formula & symmetry & system & theory & remark & result \\
\hline
isolated slab with 6 metal-atom layers built from bulk P42/nmc HfO$_{2}$ in the (101) orientation & - & Miller indices referred to a 3.6 × 3.6 × 5.2 Å cell, clean surfaces, 1 Mg substituting for Hf and 1 O vacancy per 45 Å² cell, dopants in the central layers & PBEsol on r2SCAN+rVV10 geometries & not checked against measurements; includes the doped film's leaving its phase & solution energy (taking up rock-salt MgO and giving off monoclinic HfO2) -0.057 eV per Mg; magnitude of the doping-induced change in the vacuum-level step 0.13 eV \\
platinum dialuminide (PtAl$_{2}$) & Fm-3m & N$_\text{i}$ center, N incorporated from NH$_{3}$ with loss of H$_{2}$, at its preferred site coordinated to 4 Al and 1 Pt & PBEsol on rescaled r2SCAN geometries & not checked against measurements; a lower, broken-up form of the interstitial isn't counted & solution energy E$_{sol}$ excluding zero-point energy 2.35 eV; energy of solution corrected for zero-point vibrations using r2SCAN frequencies 1.93 eV \\
splitting of CHCHCHCHCHC* into CHCHCHCHC* and CH* on Al-terminated γ-TiAl(110) & - & - & optB88-vdW//rev-vdW-DF2 & not checked against measurements & reaction energy at infinite separation of the adsorbed species -0.81 eV \\
Ta segregant at the N-terminated Cu(111)/WC-type TaN(0001) coincidence interface & - & 0.66 nm² of interface per solute atom, surface cell ratio 4:3, relative rotation 30°, residual TaN strain -0.6% / -0.6% & PBEsol & the same calculation in r2SCAN missed its lab check; an idealized interface, with no sites tried inside the TaN; the two sides sheared, so it depends on the coverage; the fracture surfaces are metastable & Rice-Wang change in work of separation per solute atom, solute on the TaN fracture surface (negative if embrittling) -0.33 eV \\
amorphous In-Ga-Zn oxide (In:Ga:Zn = 1:1:4) & - & Zn atom (bonded to 4 O at 1.87 to 2.13 Å) (the lower in coupling of 2 such), defect-free, quenched sample 2 & LAK on r2SCAN geometries & such values missed their lab check; a learned potential made the glass & ⁶⁷Zn NMR quadrupolar coupling parameter C_Q -31.1 MHz \\
MoO$_{2}$Br$_{2}$ + HCOOH → MoO$_{2}$(HCOO)Br + HBr (gas-phase protonolysis) & - & - & ωB97X-D3(BJ) & - & Mo-O distance (new bond, first product) 2.14 angstrom; Mayer bond order of the new Mo-O bond in the first product 0.98; partial atomic charge (Hirshfeld) on Mo in product 1 0.91 e; H–Br internuclear separation for the new bond in the second-listed product 1.42 angstrom; H-Br Mayer BO (bond formed, product 2) 0.99 \\
amorphous Al$_{2}$O$_{3}$ surface with an OH density of 7.2 nm⁻² & - & tricarbonyl(trimethylenemethane)ruthenium adsorbed on a full inhibitor layer of (dimethylamino)trimethylsilane (bound by SiMe3(NMe2) + H* → SiC3H9* + C2H7N; 2.7 per nm²), less one molecule per cell,, 1.11 nm² supercell, gas pressure 10 Pa & transition-state theory on rev-vdW-DF2//r2SCAN+rVV10 & not checked against measurements; one patch of a glass that a learned potential made; the slab has a lower form; with estimated vibrations & log10 of the equilibrium fractional coverage by the intact molecule at 250 °C, ignoring reactions -8.7 \\
Al(CH$_{3}$)Cl* → Al(CH$_{3}$)* + Cl* on Al/Ir-terminated IrAl(110) & - & - & rev-vdW-DF2 & - & d(Al–Cl) at the transition state for the bond being cleaved 2.67 angstrom; absolute value of the transition-state imaginary frequency, frozen slab 87 cm⁻¹; total net Bader charge of the adsorbed species in the TS geometry 0.58 e; change in forward activation energy on including zero-point energy -0.01 eV \\